Calculated properties

compound  space group  case  theory  remark  result
gaseous Hf(OMe)2⁻  -  doublet, anion of: dimethoxohafnium  ωB97X-D3(BJ)  -  zero-point energy 2.205 eV
NaSnS2  R-3m  r2SCAN structure  LAK + Boltzmann transport with a constant mean free path  not checked against measurements; the lattice has imaginary phonons at 295 K in one or more functionals  orbital MR (B ⊥ I, Bλ = 100 T nm, three-axis average) 0.31 %; orbital MR (B ⊥ I, Bλ = 1000 T nm, three-axis average) 19 %; orbital Δρ∥/ρ0 averaged over three axes at Bℓ = 100 T·nm 0.23 %; orbital Δρ∥/ρ0 averaged over three axes at Bℓ = 1000 T·nm 12 %
amorphous Ga2O3  -  -  r2SCAN  a learned potential made the glass; sensitive to soft modes  ionic part of the static dielectric constant 7.9
an isolated pair of neutral V and Rh atoms  -  lowest electronic state found, head-on collision, by centre-of-mass energy  scalar-relativistic MP2  not checked against measurements; less sure, as one determinant describes the pair poorly; far from CCSD(T), as second order isn't enough  apsis of the collision at 1 eV 1.464 Å; apsis of the collision at 3 eV 1.430 Å; apsis of the collision at 10 eV 1.343 Å
tetragonal BaTiO3  P4mm  H atom occupying an O lattice site, on the 1b site with 2 Ti neighbours at a mean 2.05 Å  r2SCAN  the perfect host is probably unstable at 0 K  N_unpaired (q = +1) 0.0; N_unpaired (q = 0) 1
a (100) superlattice of rutile TiO2 and GeO2  -  5 and 1 cation planes in turn, stress-free, space group P2/m  DD-PBE0 on r²SCAN+rVV10 geometries  not checked against measurements  calculated energy gap 3.0 eV
CsCl-type CaTl  Pm-3m  r2SCAN structure  r2SCAN  -  resistivity–mean free path product, constant-λ approximation 11.7 ×10⁻¹⁶ Ω m²
ZnEt2 adsorbed on AlN(0001), with NH2 on three in four of the top Al atoms and NH3 on the rest  -  coverage 1.00 per nm², intact  RPBE-D3//r²SCAN+rVV10  not checked against measurements; the slab has an unscreened polarization field  adsorption energy (negative if bound) -0.64 eV
Si-I  -  substitutional Se dopant, charge +2  HSE06  from a small supercell, whose images affect the defect strongly  Se self-force constant (same in all directions) 8.5 eV/Å²
pristine RuAl(110)  -  C atom (bonded to O and Mo, and to 2 Ru of the surface) of intact adsorbed Mo(CO)6, coverage 1.00 per nm²  r²SCAN ΔSCF on r²SCAN+rVV10 geometries  its lab check passed, but had no case like this; at best metastable, as a reacted form is lower  C 1s core-level binding energy relative to EF (calibrated against one experimental peak) 285.43 eV
tetragonal Hf1 O4 Si1  I41/amd  vacancy on the O sublattice, charge -3, spin 1/2, about Cs symmetry, nucleus: Hf with 7 O at 2.09 to 2.38 Å and 1 Hf at 3.06 Å, 3.06 Å from the atom with the most spin  HSE06  the state is in doubt  atomic spin population (Voronoi partitioning) 0.077 electrons; spin-up minus spin-down p occupation in the atom's PAW sphere 0.001 electrons; integrated d spin density inside the atomic PAW sphere 0.055 electrons
polar orthorhombic (Pca21) HfO2 with 12.5% Ce on the cation sites, the dopants clustered on neighbouring sites  -  stress-free, Hf28Ce4O64 cell, uniform polarization reversal through the tetragonal structure  r²SCAN+rVV10  -  transition-state cell volume normalised by the number of cation sites 34.03 Å3; calculated energy gap (at the transition state) 2.6 eV